Compound  Symmetry  System  Functional  Remark  Result
amorphous Al2O3 with 7.2 OH/nm²  -  reaction [C5H7O2]* + MoCl5 → Cl* + [C5H7O2]MoCl4* at a full inhibitor layer of acetylacetone (enol) (bound by Hacac + OH* → C5H7O2* + H2O; 3.6 per nm²), less one molecule per cell,, supercell area of 1.11 nm²  r²SCAN+rVV10  not checked against measurements; an unconfirmed saddle; one patch of a glass that a learned potential made; the slab has a lower form  transition-state energy (relative to the separated reactants) 0.85 eV; activation barrier (from the adsorbed state) 1.60 eV
bare, unpassivated (10-10) AlN  -  C atom (bonded to H, N and C; one of 2 alike) of intact adsorbed pyridine, 1.08 nm⁻² coverage  PBEsol ΔSCF on r²SCAN+rVV10 geometries  its lab check passed, but had no case like this; less sure, as electrons probably drifted into a level that the hole pulls down  core-level C 1s binding energy (from the vacuum level of the adsorbate-free surface, calibrated to one measured line) 291.27 eV
O at an interstitial site in amorphous In-Zn oxide (In:Zn = 5:1 at. ratio)  -  site that forms a peroxide in charge state 0, with O–In bond lengths of 2.11 and 2.17 Å for one O and 2.12 and 2.16 Å for the other, EF at the CBM, referenced to ½O2  DFT-HSE06  a learned potential made the glass; not checked against measurements, and a related check on crystals missed; one site in one model  formation energy (charge 0) 0.78 eV
the gas-phase ion-pair formation e⁻ + LaCl2(NMe2) → LaCl2⁺ + NMe2⁻ + e⁻  -  -  r²SCAN-D4//ωB97X-D3(BJ)  not checked against measurements  thermochemical threshold energy at 0 K 9.01 eV
wurtzite zinc(II) oxide  P63mc  tantalum dopant on a zinc site (Ta_Zn)  DFT-r2SCAN  -  Bader charge of the Ta atom (defect charge +3) 2.85 e
glassy InGaZnO4  -  Zn atom (bonded to 4 O at 1.95 to 2.10 Å), pristine, quenched model 2  DFT-r2SCAN  such values missed their lab check; a learned potential made the glass  quadrupole coupling C_Q of ⁶⁷Zn 20.0 MHz; field-gradient asymmetry η 0.48
Al(CH3)2Br* dissociation to Al(CH3)2* + Br* on the (110) face of the γ phase of TiAl, Al-terminated  -  -  r²SCAN+rVV10//rev-vdW-DF2  this method puts whole depositions too far uphill; the slab's lower magnetic state isn't used  reaction energy (each species adsorbed separately) 0.41 eV
gas-phase reaction VBr3⁻ → VBr2 + Br⁻  -  -  ωB97M-V//ωB97X-D3(BJ)  not checked against measurements  dissociation energy at 0 K 2.75 eV
α-cristobalite SiO2(101) with 4.9 single silanols per nm²  -  C atom (in a molecule with no bond to the surface; bonded to H and 2 C; one of 5 alike) of intact adsorbed SiPh(OMe)3, coverage 0.61 per nm²  r²SCAN ΔSCF on r²SCAN+rVV10 geometries  its lab check passed, but had no case like this  core-level C 1s binding energy (from the vacuum level of the adsorbate-free surface, calibrated to one measured line) 290.96 eV
second intermediate in the aqueous cleavage of the Ge-N bond of Ge(OH)3-NHGe(OH)3 (a cluster model of the oxidised surface of a nitride of Ge) by HF  -  3 further explicit waters, etchant at 1 mol/L, associative path; at this point: adduct  B3LYP-D4/C-PCM  -  Ge-N distance (bond to the leaving group) 2.044 Å; Ge-F distance (new bond) 1.852 Å; angle between the new bond and the bond to the leaving group 179 degrees
c-elemental silicon  -  antimony at a substitutional site adjacent to an interstitial carbon atom (Sb_Si–C_i), charge +1, Cs symmetry, atom: the defect's C, with 3 Si as neighbours  DFT-r2SCAN  -  on-site force constant (stiffest axis, with all other atoms held) 35.4 eV/Å²; on-site force constant (middle axis, with all other atoms held) 30.7 eV/Å²; on-site force constant (softest axis, with all other atoms held) 1.51 eV/Å²
the reaction CH3C(CH)CH3* → CH3C(C)CH3* + H* on W(110)  -  -  rev-vdW-DF2  -  C-H distance in the transition state (breaking bond) 1.68 Å; magnitude of the transition state's imaginary frequency (rigid slab) 842 cm-1; net Bader charge on the adsorbate in the transition state -1.06 e; zero-point correction to the forward barrier -0.11 eV
first intermediate in the aqueous cleavage of the Si-Si bond of SiF2-Si on an edge of a ten-atom cage cut from silicon and capped with H, as on a (100) face (a cluster model of silicon) by F⁻  -  3 further explicit waters, etchant at 1 mol/L, associative path; at this point: adduct  B3LYP-D4/C-PCM  -  Si-Si distance (bond to the leaving group) 2.363 Å
SiCl2CH3* fragmentation step giving CH3* + SiCl2* on an Ir(111) slab  -  -  RPBE//rev-vdW-DF2  not checked against measurements  reaction energy (each species adsorbed separately) -0.10 eV
OH-terminated m-ZrO2(-111) (4.5 bridging OH nm⁻²)  -  C atom (in C4H13N2OZr; bonded to 3 H and N; one of 4 alike) of the adsorbed product of the step O-Zr(NMe2)3* + H2O → O-Zr(NMe2)2(OH)* + HNMe2 (earlier: Zr(NMe2)4 binds at O-H and loses NMe2 as HNMe2), 0.75 nm⁻² coverage  HSE06 ΔSCF on r²SCAN+rVV10 geometries  its lab check passed, but had no case like this; the product may have lower forms  core-level C 1s binding energy (from the vacuum level of the adsorbate-free surface, calibrated to one measured line) 290.11 eV
charge-compensated La/Gd co-doped polar orthorhombic HfO2 (Pca2_1) with La on 3.12% and Gd on 3.12% of cation sites and vacancies on 1.56% of O sites  -  0 GPa, one Hf30LaGdO63 quasirandom supercell, spatially uniform +P to −P switching, cross-plane oxygen motion through Pbcm  DFT (LDA)  the same calculation in r2SCAN+rVV10 missed its lab check; real films switch at far lower fields  intrinsic coercive field from the path's steepest slope (forward) 18.7 MV/cm; intrinsic coercive field from the path's steepest slope (backward) 19.1 MV/cm
a-In–Ga–Zn–O with cation ratio In:Ga:Zn = 1:3:2  -  O atom (bonded to 3 Ga; 3.02 Å from the defect) at an O vacancy holding one H (charge -1; as H on metal; the missing O was bonded to 1 In, 1 Ga and 2 Zn; nearest metals Zn at 1.4 Å, Ga at 1.6 Å, Zn at 2.3 Å, In at 2.4 Å and Ga at 3.4 Å)  LAK on r²SCAN geometries  such values missed their lab check; a learned potential made the glass; it may ionize in a larger cell; metals trap two of the electrons, and in HSE06 such forms are almost never as stable as charge +1  quadrupole coupling C_Q of ¹⁷O 5.44 MHz
Pca2_1 HfO2 with 12.5 cat.% La clustered on adjacent cation sites and compensating V_O on 3.12% of O sites  -  stress-free Hf28La4O62 cell, monodomain, 1 = long axis, 3 = polarization direction with fluorite as the nonpolar reference  DFT-HSE06  not checked against measurements; the polar phase is strongly distorted  elastic constant C11 311 GPa; elastic constant C22 384 GPa; elastic constant C33 384 GPa; elastic constant C23 139 GPa; elastic constant C13 108 GPa; elastic constant C12 129 GPa
vacancy-compensated La-doped Hf0.5Zr0.5O2 (monoclinic, P21/c) with 6.25% La on cation sites and 1.56% vacancies on O sites  -  on a (001) polar-phase template at +3% epitaxial strain, in its own energetically favored orientation, one Hf15Zr15La2O63 quasirandom configuration  DFT (LDA)  not checked against measurements  mean static permittivity (at fixed strain) 19.6; static permittivity normal to the film (at fixed strain, with its long axis in the film's plane and its twofold axis in the film's plane) 21.9; mean optical permittivity 5.09; lowest principal static permittivity (at fixed strain) 16.8; middle principal static permittivity (at fixed strain) 20.1; highest principal static permittivity (at fixed strain) 21.9
shorted MIM structure with nickel-terminated NiAl(001) plates and a (001)-oriented P4mm BaTiO3 insulator  -  ferroelectric thickness 17 cation layers, TiO2 terminal planes, CsCl-structure NiAl contacts strained to match the film, ideally abrupt interfaces, one domain  r²SCAN+rVV10  not checked against measurements; carriers spilled into the film in r2SCAN+rVV10, so barriers and fields reflect a pinned band edge, not the interface  out-of-plane polarization in the film's middle as a share of the bulk's 79 %
Ti on the Al site at the Σ5 (310)[001] symmetric tilt grain boundary of L1_2 Al3Sc  -  1.89 solutes per nm² of boundary  r²SCAN + Landauer transport  this method missed its lab check on pure metals' clean boundaries; what a magnetic solute adds depends strongly on the functional; the functionals differ on the solute's moment; may not be converged  specific resistance of one spin channel alone (spin up) 3.79 fΩ m²; specific resistance of one spin channel alone (spin down) 3.69 fΩ m²
β-Si3N4(0001) with mixed NH2 (6.0 per nm²) and NH (6.0 per nm²) termination  -  reaction N-InMe2* + NH3 + NH3 → N-InMe(NH2)* + CH4 + NH3 (co-reactant's ligand exchange; following N-H* + InMe3 → N-InMe2* + CH4; the grafted In is bonded to one N and two NH2 of the surface), surface supercell of 1.50 nm²  ωB97M-V//r²SCAN+rVV10  not checked against measurements  co-adsorption energy of both molecules before reaction (negative if bound) -0.74 eV; reaction energy (from the separated reactants to the separated products) -0.51 eV; reaction energy (from the separated reactants to the separated products, at the best site found) -0.62 eV; reaction energy (from the separated reactants to the adsorbed products, before desorption) -1.18 eV; desorption energy of both gaseous products 0.67 eV
SiCl4 adsorbed on the Si-terminated (112) surface of tetragonal WSi2  -  -  detailed balance with unit sticking on rev-vdW-DF2  this method missed its lab check on binding energies  log10 of the desorption rate constant in s⁻¹ (200 °C) 11.9; log10 of the desorption rate constant in s⁻¹ (300 °C) 12.5; log10 of the desorption rate constant in s⁻¹ (400 °C) 12.9
V_N near the Si3N4/GaN interface on the polar faces of GaN  -  amorphous Si3N4 on GaN(0001) (Ga face), interface no. 1, 1.5 Å from the interface into the Si3N4, nearest neighbours 1 Ga + 2 Si  DFT-HSE06  one site in one model; the defect moves or rebonds away from this site  net spin moment (charge state -1) 0.00 μB; shortest distance across the vacancy, Si-Si (charge state -1) 2.42 Å